DFT results

Task: estimate the r2SCAN meta-GGA result for BaSiP<sub>2</sub>O<sub>8</sub> in C2/m, no. 12.
Answer: computed E<sub>gap</sub> 6.25 eV

Q: What does PBEsol+DMFT give for Rb2MnH4 in I4/mmm (using the Rb2MgH4 cell parameters)?
A: The computed E<sub>gap</sub> is 0.00 eV.

Task: estimate the HSE06 hybrid DFT result for Ca<sub>3</sub>Ir<sub>2</sub>O<sub>6</sub> in R-3c, no. 167.
Answer: computed E<sub>gap</sub> 2.74 eV

Q: What does HSE06 hybrid DFT give for Ga<sub>4</sub>AlP<sub>2</sub>As<sub>3</sub> in Imm2, no. 44 (-2.4% biaxial strain in the (010) plane)?
A: The computed E<sub>gap</sub> is 1.65 eV.

Q: What does HSE06 hybrid DFT give for Ba<sub>3</sub>SnS<sub>4</sub> in P4/mmm, no. 123?
A: The computed E<sub>gap</sub> is 1.52 eV.

Q: What does evGW0@r2SCAN give for LiAgAlInS<sub>4</sub> in I-4, no. 82 (+1.5% shear strain between [001] and [100])?
A: The computed E<sub>gap</sub> is 3.41 eV.

Q: What does HSE06+D3(BJ) give for TaW<sub>3</sub>Se<sub>8</sub> in P-6m2, no. 187 (+2% uniaxial strain along [11-20])?
A: The computed E<sub>gap</sub> is 0.00 eV.

Q: What does SCAN0 give for MgSc<sub>2</sub>SnO<sub>6</sub> in P-3m1, no. 164?
A: The computed E<sub>gap</sub> is 2.96 eV.

Q: What does evGW@r2SCAN give for La<sub>2</sub>Ti<sub>2</sub>SiO<sub>9</sub> in C2/m, no. 12?
A: The computed E<sub>gap</sub> is 5.64 eV.

As measured, ZrTe3 (monoclinic, P21/m) has a band gap of 0 eV (a metal, no gap).
Q: What does HSE12s give for ZrTe<sub>3</sub> (zirconium tritelluride) in P4/mmm, no. 123?
A: The computed E<sub>gap</sub> is 0.00 eV.

Q: What does HSE06 hybrid DFT give for SrLa<sub>2</sub>Ag<sub>3</sub>Au<sub>3</sub> in P-62m, no. 189?
A: The computed E<sub>gap</sub> is 0.00 eV.

Q: What does HSE06 hybrid DFT give for Sn<sub>2</sub>SbTe<sub>2</sub>Se in Pm, no. 6?
A: The computed E<sub>gap</sub> is 0.00 eV.

Q: What does HSE06+D3 give for SiCl2F3I in Cmce (at 0.5 GPa) (remark: doubtful: it relaxed to a cell whose proportions differ from the given one's by over 8%)?
A: The computed E<sub>gap</sub> is 3.65 eV.

Task: estimate the HSE06 hybrid DFT result for La3Ru2Ge3 in C2/m (-2% biaxial strain in the (010) plane).
Answer: computed E<sub>gap</sub> 0.00 eV

Task: estimate the DFT (PBEsol) result for Cu<sub>2</sub>CdIn<sub>2</sub>Se<sub>5</sub> in Cm, no. 8.
Answer: computed E<sub>gap</sub> 0.00 eV

Q: What does HSE06 hybrid DFT give for Y<sub>3</sub>Zn<sub>2</sub>Ga in P-3m1, no. 164 (+2.4% biaxial strain in the (0001) plane)?
A: The computed E<sub>gap</sub> is 0.00 eV.